First-principles data

We ran DFT (PBE) on a neutral Ga vacancy (VGa) (site 2 of 5) in Ga5PAs4 (Cm) (30 atoms per supercell) (remark: doubtful) and found that its net μ_spin per cell is 0.443 Bohr magnetons and its max. atomic spin moment m_s is 0.074 Bohr magnetons.
When a Ga substitutional on Sn (GaSn) in SnGeSe4 (I-4) (sublattice concentration 1/5) is calculated with DFT (PBE), the net μ_spin per cell is 0.924 Bohr magnetons and the max. atomic spin moment m_s is 0.070 Bohr magnetons.
We ran MS2 on a N substitutional on O (NO) in scheelite-type calcium molybdenum oxide (I4_1/a) (12.5% N-doped) and found that its net μ_spin per cell is 1 Bohr magnetons and its max. atomic spin moment m_s is 0.501 Bohr magnetons.
We ran r2SCAN meta-GGA on Cl substituting for O (6-fold site) in Sr2HfRuO6 (I4/m) (16.7% Cl) and found that its net μ_spin per cell is 1 Bohr magnetons and its max. atomic spin moment m_s is 0.792 Bohr magnetons.
We ran MS2 on a neutral N vacancy (VN) (next to 3 Ge) in Ge3Si3N8 (R3) (28 atoms per supercell) and found that its net μ_spin per cell is 1 Bohr magnetons and its max. atomic spin moment m_s is 0.081 Bohr magnetons.
We ran r²SCAN+D3(BJ) on a neutral Bi vacancy (VBi) (site 2 of 2) in kochkarite (PbBi4Te7) (P-3m1) (36 atoms per supercell) (remark: doubtful: the moment doesn't fit the electron count, so bands are partly filled on this k-mesh) and found that its net μ_spin per cell is 2.533 Bohr magnetons and its max. atomic spin moment m_s is 0.258 Bohr magnetons.
When Sb substituting for Sn in TiSn2Se6 (P-3m1) (1 in 8) is calculated with PBE+D3(BJ) (remark: doubtful: the moment doesn't fit the electron count, so bands are partly filled on this k-mesh), the net μ_spin per cell is 0.645 Bohr magnetons and the max. atomic spin moment m_s is 0.058 Bohr magnetons.
We ran RPBE on Co substituting for Li in LiNaAg2O2 (C2/c) (1 in 4) (remark: doubtful: the moment doesn't fit the electron count, so bands are partly filled on this k-mesh) and found that its net μ_spin per cell is 2.967 Bohr magnetons and its max. atomic spin moment m_s is 2.429 Bohr magnetons.
We ran DFT (PBEsol) on a Fe substitutional on Mo (FeMo) (next to 3 S, 2 Se and 1 Te) in a sheet of Mo2S2SeTe (25% Fe-doped) and found that its net μ_spin per cell is 2 Bohr magnetons and its max. atomic spin moment m_s is 1.736 Bohr magnetons.
When a neutral Ti vacancy in Heusler TiFe2Sn (Fm-3m) (32-atom cell) is calculated with DFT (PBE) (remark: doubtful: the moment doesn't fit the electron count, so bands are partly filled on this k-mesh), the net μ_spin per cell is 3.778 Bohr magnetons and the max. atomic spin moment m_s is 0.584 Bohr magnetons.
We ran DFT (PBE) on a neutral Te vacancy in Li2GeTeO6 (R3) (40-atom cell) and found that its net μ_spin per cell is 6.002 Bohr magnetons and its max. atomic spin moment m_s is 0.628 Bohr magnetons.
When a Mn substitutional on Zn (MnZn) in CdHgZnS3 (P3m1) (+2% biaxial strain in the (0001) plane (indexed on the ordered cell), 1 in 4) is calculated with DFT (PBE), the net μ_spin per cell is 5 Bohr magnetons and the max. atomic spin moment m_s is 4.104 Bohr magnetons.
When Ti substituting for Ta in AlTaN2O (Cc) (1 in 6) is calculated with r2SCAN meta-GGA, the net μ_spin per cell is 1 Bohr magnetons and the max. atomic spin moment m_s is 0.553 Bohr magnetons.
When a Ga substitutional on Ge (GaGe) in Mg2TiGeO6 (R3) (sublattice concentration 1/4) is calculated with DFT (PBEsol) (remark: doubtful: the moment doesn't fit the electron count, so bands are partly filled on this k-mesh), the net μ_spin per cell is 0.881 Bohr magnetons and the max. atomic spin moment m_s is 0.075 Bohr magnetons.
When a neutral Zr vacancy (VZr) in SrZrN2 (R-3m) (28 atoms per supercell) is calculated with revPBE (remark: doubtful: the moment doesn't fit the electron count, so bands are partly filled on this k-mesh), the net μ_spin per cell is 3.331 Bohr magnetons and the max. atomic spin moment m_s is 0.340 Bohr magnetons.
When a Zn substitutional on Li (ZnLi) (9-fold site) in hexagonal trilithium phosphide (P6_3/mmc) (1-in-54 doping, with +2% equibiaxial strain parallel to (0001)) is calculated with DFT (PBEsol) (remark: doubtful), the net μ_spin per cell is 0.250 Bohr magnetons and the max. atomic spin moment m_s is 0.011 Bohr magnetons.
When a W substitutional on Nb (WNb) in Ba3SrNb2O9 (P-3m1) (sublattice concentration 1/4) is calculated with DFT (PBE) (remark: doubtful), the net μ_spin per cell is 0.499 Bohr magnetons and the max. atomic spin moment m_s is 0.131 Bohr magnetons.
We ran PBE+D3 on an Au substitutional on Zn (AuZn) in Mg2ZnS3 (P-3m1) (sublattice concentration 1/4) (remark: doubtful) and found that its net μ_spin per cell is 0.325 Bohr magnetons and its max. atomic spin moment m_s is 0.089 Bohr magnetons.
When a neutral Se vacancy in VSeO4 (P21/c) (48-atom cell) is calculated with r²SCAN+D3(BJ), the net μ_spin per cell is 4 Bohr magnetons and the max. atomic spin moment m_s is 0.700 Bohr magnetons.
We ran DFT (PBEsol) on P substituting for S (next to 3 Cd and 1 Mg) in MgCd2S2Se (Cm) (under -2.4% of biaxial strain in the (11-20) plane (on the ordered crystal's own axes), 1 in 8) (remark: doubtful: the moment doesn't fit the electron count, so bands are partly filled on this k-mesh) and found that its net μ_spin per cell is 0.717 Bohr magnetons and its max. atomic spin moment m_s is 0.151 Bohr magnetons.
We ran SCAN on a vanadium substitutional on Sn in HfSnO4 (P-4m2) (sublattice concentration 1/4) and found that its net μ_spin per cell is 1 Bohr magnetons and its max. atomic spin moment m_s is 0.967 Bohr magnetons.
We ran DFT (PBE) on a Si substitutional on As (SiAs) in In4P3As (R3m) (sublattice concentration 1/4) (remark: doubtful: the moment doesn't fit the electron count, so bands are partly filled on this k-mesh) and found that its net μ_spin per cell is 0.556 Bohr magnetons and its max. atomic spin moment m_s is 0.068 Bohr magnetons.
When a F substitutional on O (FO) (next to 5 La, 2 O and 1 Sc) in La3ScO6 (Amm2) (8.33% F-doped) is calculated with DFT-LDA (remark: doubtful), the net μ_spin per cell is 0.000 Bohr magnetons and the max. atomic spin moment m_s is 0.000 Bohr magnetons.
When a neutral Sb vacancy (VSb) (next to 3 Ga and 1 In) in In2GaSbAs2 (P3m1) (36 atoms per supercell) is calculated with DFT (PBE) (remark: doubtful), the net μ_spin per cell is 1 Bohr magnetons.